Calculated properties

## WNa4O5(001) surface in P-1
r²SCAN results
surface formation energy: 0.7 J m-2

## copper metavanadate (CuV2O6) in P-1
PBEsol results
computed E_gap: 0.7 eV

## ThNd5Sb6 in C2/m
r²SCAN+rVV10 results
V/N: 32 Å³/atom

## coesite (silica)
BSE on r²SCAN results
X-ray linear dichroism (XLD) at the oxygen K edge: 1.42 Mb
redshift of the first oxygen K-edge peak from the conduction band onset by the Bethe-Salpeter equation: 0.0 eV

## Rh7Pd6 in R-3m
r²SCAN results
largest atomic magnetic moment: 0.88 μ_B
magnetization: 0.50 T
unsigned degree of spin polarisation at EF: 51 %
min(E_non-FM) − EFM: 7 meV per magnetic atom

## Hg3(AsO4)2 in P21/c
r²SCAN results
crystallographic density Dx: 7.58 g/cm^3
energy above the convex hull of competing phases: -32 meV per atom
atomisation energy per atom: 3.24 eV/atom

## CaFe2O4-type strontium yttrium oxide, temperature: 300
r²SCAN results
c-axis lattice thermal conductivity at 300 K from the Boltzmann transport equation with r2SCAN: 2.87 W m⁻¹ K⁻¹
experimental value: thermal conductivity 7.6 W/(m K) (polycrystal, 300 K, 98.8% dense, laser flash)

## α-strontium metasilicate(10-1) surface
r²SCAN+rVV10 results
surface formation energy: 0.9 J m-2

## BaCuO4 in P-1
r²SCAN+U results
crystallographic density Dx: 4.89 g/cm^3
energy above the convex hull of competing phases: 54 meV per atom

## InSiSe3 in P-31m, temperature: 300, mass of: In, mass: 27.0
Boltzmann equation in r²SCAN+rVV10, with In's mass set to 27 results
coherence fraction κC/(κP + κC) at 300 K from r2SCAN BTE calculations with one element's mass modified: 3.15 %
Γ_4ph/Γ_total of heat-carrying phonons at 300 K (r2SCAN, BTE, mass of one element changed): 6.0 %
phonon mean free path at 50% cumulative lattice thermal conductivity at 300 K (BTE, r2SCAN, one element's mass changed): 59.1 nm
κL along a at 300 K (BTE, r2SCAN, one element's mass modified): 8.00 W m⁻¹ K⁻¹
phonon thermal conductivity along the b axis at T = 300 K from r²SCAN Boltzmann transport calculations with the mass of one atomic species modified: 8.00 W m⁻¹ K⁻¹
κph ∥ c (300 K, phonon BTE, DFT-r2SCAN, modified mass for one element): 1.72 W m⁻¹ K⁻¹

## BiLaCaSrO6 in Pc
r²SCAN results
maximum thickness-mode coupling k_t² for longitudinal bulk acoustic waves: 0.26 %
piezoelectric charge coefficient d33 along the direction of its maximum: 2.4 pC/N
piezoelectric coefficient e33 along the direction of its maximum: 0.29 C m⁻²
highest e31,f of a substrate-clamped film: 0.30 C m⁻²
maximum longitudinal piezoelectric voltage coefficient: 13.5 mV m/N
maximum energy harvesting figure of merit e31,f²/ε: 0.5 GPa

## Hg2CuBSe4 in I-4
HSE06 results
computed smallest valence-to-conduction band separation at the same k-point: 0.76 eV
crystallographic density Dx: 7.30 g/cm^3
energy above the convex hull of competing phases: 25 meV per atom

## L10 IrMn
PBEsol results
max. current spin polarization P_max over all directions (e–ph scattering only): 0.00 %
magnitude of the mean phonon-limited current spin polarization: 0.00 %
phonon-limited electrical resistivity at 300 K in the lowest-resistivity direction: 8.65 micro-ohm cm

## ordered AgIn0.5Al0.5Se2 in I-4
r²SCAN+rVV10 results
elastic shear modulus: 14 GPa
tensile modulus: 38 GPa

## pseudobrookite-type iron dititanate
r²SCAN+U, with HSE06's ε∞ results
highest Γ-point phonon frequency including LO–TO splitting: 860 cm⁻¹
refractive index for light polarised along the slowest principal axis: 2.30

## SnZnLa(10-14) surface in P6_3/mmc
r²SCAN+rVV10 results
surface formation energy: 1.1 J m-2